Simulation summary

Formula; System; Functional; Remark; Defect level (0/-1) above E_V of silicon [eV]
near-interface H interstitial in SiO2/Si(110); 0.0 Å from interface 2 into the Si, q = +1: bonded to 1 O, q = -1: bonded to 1 Si; HISS; "one site in one model; a metastable level in HSE06; the same calculation in HSE06 missed its lab check"; 0.83